Calculations on CoNiSSe (P-6m2, No. 187) (periodic 4/4 multilayer) with PBE yield a heat of formation of -0.21 eV/atom.
Calculations on LiCuF2 (P6_3/mmc, No. 194) with PBEsol yield a heat of formation of -1.87 eV/atom.